Calculated properties

grain-boundary diffusion of Mn along the Σ11 (332)[11̄0] symmetric tilt boundary of fcc Cu | GGA-PBEsol (remark: the same calculation in r2SCAN missed its lab check) | Mn_Cu–V_Cu pair migration barrier along [11̄0] 0.95 eV | Mn_Cu–V_Cu pair migration barrier along [113̄] 1.44 eV | energy barrier for Mn interstitial or interstitialcy migration along [11̄0] 0.87 eV